First-principles data

## Sn₂PtS₅Se, point defect V_Sn× (next to 6 S) in a sheet, 27 atoms/cell
r²SCAN results
remark: doubtful
EA: 4.61 eV